r²SCAN run on half-Heusler YPdSb in F-43m, cubic finished: frequency-pressure slope of the highest phonon mode = 3.5 cm-1/GPa, Grueneisen coefficient of the highest-lying vibrational mode = 1.94, minimum mode Grüneisen parameter for frequencies at or above 50 cm-1 = 1.94, B0 = 96 GPa
r²SCAN run on K3GdV2O8 in P21/m finished: 1D u_rms(K) at 298 K = 0.136 Å, 1D u_rms(Gd) at 298 K = 0.089 Å, 1D u_rms(V) at 298 K = 0.084 Å, 1D u_rms(O) at 298 K = 0.133 Å